| Formula | Method | Remark | 200 °C forward rate constant, log10(k/s⁻¹) | 300 °C forward rate constant, log10(k/s⁻¹) | 400 °C forward rate constant, log10(k/s⁻¹) | log10 of the backward rate constant in site⁻¹ s⁻¹ at 300 °C and unit coverages |
|---|---|---|---|---|---|---|
| F-transfer step from adsorbed MoOF₂ to the Mo(321) surface, MoOF₂* → MoOF* + F* | harmonic transition-state theory on optB88-vdW//rev-vdW-DF2 | the same calculation in rev-vdW-DF2 missed its lab check on barriers; no saddle was found on the path | 11.7 | 12.1 | 12.4 | 5.6 |
| the reaction cyclo[C(CHCH)CCHCHCHCH]* → cyclo[C(CCH)CCHCHCHCH]* + H* on Ru(10-15) | harmonic transition-state theory on optB88-vdW//rev-vdW-DF2 | the same calculation in rev-vdW-DF2 missed its lab check on barriers | 11.2 | 11.6 | 11.8 | 7.1 |